First-principles data

an O vacancy near the interface of amorphous Al2O3 on amorphous InGaZn4O7, 0.2 Å into the amorphous Al2O3 from interface 1 / TASK (remark: one site in one model; shallow levels aren't counted; a nearby site is lower; a lower state of another sort isn't counted; a lower structure may be missing) / stable charge state q at E_F = E_V (amorphous InGaZn4O7) 2 e / stable charge state at the CBM of amorphous InGaZn4O7 0.00 e